DFT results

Al7YN8 (space group Cm) by r²SCAN => net magnetization 0.0 Bohr magnetons per atom
Ag2SrGeS4 (space group I222) by r2SCAN+rVV10 => shear modulus 20 GPa, modulus of elasticity in tension 53 GPa
(21-31)-oriented VY3O6 surface (space group R-3) by r²SCAN => specific surface energy 1.3 J m-2
VTiS3 (space group R-3) by r²SCAN => ρ_calc 3.63 g cm⁻³, energy relative to the most stable decomposition products -7 meV atom⁻¹, cohesive energy per atom 5.12 eV/atom
Gd2W2O9 (space group P21/c) by r2SCAN+U => lowest optical phonon frequency at Γ 47 cm-1
CdAu3 (space group Pm-3m) by r2SCAN, with independent particles => film extinction coefficient at 193 nm 1.33, refractive index n of the film at 193 nm 1.54, film thickness required to reach an optical density of 3 at 193 nm 81 nm
MgSrRaP2 (space group Cmc21) by TASK => computed bandgap 2.2 eV
BaAuSi (space group P-6m2), (11-22) surface by r²SCAN => specific surface energy 0.7 J m-2
Al2Ag2Te3Se (space group C2) by r2SCAN+rVV10 => formation enthalpy -0.5 eV/atom
MoMg3O6 (space group R-3), wavelength: 850, thickness: 1000, diameter: 20, bias: 1, gap: HSE06, bands: hse06 by HSE06, with r2SCAN's spin-orbit correction => computed absorber energy bandgap (Eg) in the photodiode 3.81 eV
Rh4SrSb2 (space group P42/mnm) by r2SCAN+rVV10 => ωp,a 2.49 eV, ħω_p,b 2.49 eV, ωp (E ∥ c) 5.13 eV, ωp (maximum over directions) 5.13 eV
Al2Ca3O6 (space group R3c), temperature: 300 by Boltzmann equation in r2SCAN => average lattice thermal conductivity at 300 K (r2SCAN) 1.58 W/mK, r2SCAN BTE phonon thermal conductivity κph in the direction of poorest heat conduction at 300 K 1.57 W/mK, κL,max/κL,min at 300 K (r2SCAN, BTE) 1.02, mean relative phonon linewidth at 300 K (BTE, r2SCAN) 4.45 %, Wigner coherence term as a fraction of the total lattice thermal conductivity at 300 K (r2SCAN, Boltzmann transport) 63.50 %